Simulation summary

NaLaO(SO4) (P21/c) was studied in r2SCAN, where its shear modulus equals 28 GPa and its Young's modulus equals 74 GPa. ZnTiN₂ (P2₁) was studied in r2SCAN+rVV10, where its shear modulus equals 59 GPa and its Young's modulus equals 158 GPa. Within r2SCAN, CuInPb₂ (I4/mcm) is found to have a shear modulus of 13 GPa and a Young's modulus of 36 GPa. Within r2SCAN, Y₂NiAg₂ (I4/mmm) is found to have a shear modulus of 30 GPa and a Young's modulus of 80 GPa. Within r2SCAN, Ti₄Os₅Ge (C2/m) is found to have a shear modulus of 148 GPa and a Young's modulus of 375 GPa. Within r2SCAN+rVV10, YSbI₆ (R3) is found to have a shear modulus of 7 GPa and a Young's modulus of 18 GPa. Within r2SCAN, Mo₂ReSi₆ (I4/mmm) is found to have a shear modulus of 174 GPa and a Young's modulus of 417 GPa. Cu₂InS₃ (Cc) was studied in r2SCAN, where its shear modulus equals 25 GPa and its Young's modulus equals 67 GPa.